Simulation summary

Calculations on a (11-20)-oriented trigonal TaSi3C4 surface in P3m1 (6.3 Å film) with r2SCAN (remark: doubtful: it includes the strain energy of another functional's geometry) yield a surface energy of 2.2 J/m².